compound; space group; method; E_f [eV/atom]
Hf2TiTaSi4; Pmm2; GGA-PBEsol; -0.48